Computed values

Task: estimate the PBEsol result for a (010) slab of Al2GeSiO7 [#8] (11.8 Å film).
Answer: γ_surf 1.73 J/m2